Compound; Symmetry; Case; Functional; Remark; Result
amorphous InGaZnO4 with 6.9 OH per nm²; -; reaction O-H* + Ru(EtCp)2 → O-Ru(EtCp)* + EtCpH (Ru(EtCp)2 = bis(ethylcyclopentadienyl)ruthenium), 1.16 nm² cell, gas at 10 Pa; transition-state theory on optB88-vdW//r2SCAN+rVV10; "r2SCAN+rVV10 missed its lab check on sticking probabilities; crowded by its periodic images; one patch of a glass that a learned potential made; the slab has a lower form"; "log10 of the net rate per site in s⁻¹ at 150 °C, ignoring competing reactions -13.4; log10 of the net rate per site in s⁻¹ at 250 °C, ignoring competing reactions -9.0; log10 of the net rate per site in s⁻¹ at 350 °C, ignoring competing reactions -6.8; log10 of the net rate per site in s⁻¹ at 450 °C, ignoring competing reactions -5.3"
amorphous HfO2 with 6.7 OH per nm²; -; reaction O-H* + SiMe3(OMe) → O-SiMe3* + MeOH (SiMe3(OMe) = methoxytrimethylsilane), 1.19 nm² cell; ωB97M-V//r2SCAN+rVV10; "not checked against measurements; one patch of a glass that a learned potential made"; "E(adsorbed products) − E(separated reactants) -1.20 eV; reaction energy between isolated reactants and isolated products -0.39 eV; desorption energy of the gaseous by-product 0.81 eV"
quartz (SiO2); P3_221; carbon on the oxygen site paired with germanium on the silicon site (CO–GeSi), C1-symmetric defect with net charge -1; PBEsol at r2SCAN's lattice; -; carbon–silicon bond distance in the defect center 1.780 angstrom
the reaction CCHCHCH(C)O* → CCHCHCHO* + C* on Ru(10-11); -; -; harmonic transition-state theory on rev-vdW-DF2; this method missed its lab check on barriers; "log10 of the rate constant of the forward reaction in s⁻¹ at 200 °C 6.4; log10 of the rate constant of the forward reaction in s⁻¹ at 300 °C 7.6; log10 of the rate constant of the forward reaction in s⁻¹ at 400 °C 8.4; log10 of the reverse reaction rate per site in s⁻¹ at unit coverages and 300 °C -3.4"
gas-phase reaction HfCl4 + Si(OH)2(OSiH3)2 → Hf(OSi(OH)(OSiH3)2)Cl3 + HCl; -; "second reactant: a molecular model of a geminal silanol; surface modeled: silica"; r2SCAN-D4//ωB97X-D3(BJ); "not checked against measurements; the saddle lies below the separated products; another of the model's groups binds in the highest saddle, which may lie too low"; enthalpy barrier at 298 K with respect to the free reactants on the singlet potential energy surface -28.9 kJ mol⁻¹
Mo(N(CH3)2)3 adsorbed on Mo(110); -; -; r2SCAN+rVV10//rev-vdW-DF2; the same calculation in rev-vdW-DF2 missed its lab check; energy of formation from Mo(s), CH4(g), NH3(g) and H2(g) 3.61 eV